| formula | case | functional | remark | result |
|---|---|---|---|---|
| silanol-terminated alpha-cristobalite SiO2 (101) surface, 4.9 OH nm⁻², all single silanols | etch step (*NH)(*O)2SiF + HF(g) + HF(g) → (*O)2SiF2···*NH2 + HF(g) (HF adding across the Si-N back bond, with a second HF as the proton's relay; NH in place of one of the site's O neighbours), 1.63 nm² cell | ωB97M-V//r2SCAN+rVV10 with a CCSD(T) cluster correction | not checked against measurements; a better way to the gas may need less | E_des of the gaseous product 0.44 eV |
| H-terminated Si(111) (one H per surface Si atom) | etch step (*Si)3SiH + I(g) → (*Si)3Si• + HI(g) (I• taking H), 1.15 nm² cell | r2SCAN+rVV10 | not checked against measurements; the product is barely a minimum | desorption energy of the gas-phase product 0.19 eV |
| aminated monoclinic HfO2(001) with 3.8 nm⁻² of bridging NH2 and 3.8 nm⁻² of bridging OH | etch step *Hf + *NH2 + HI(g) → *Hf-I + NH3(g) (HI turning NH2 into NH3), 1.06 nm² cell | rev-vdW-DF2//r2SCAN+rVV10 | not checked against measurements; a better way to the gas may need less; the surface is metastable, as it has a lower form | E_des of the gaseous product 1.03 eV |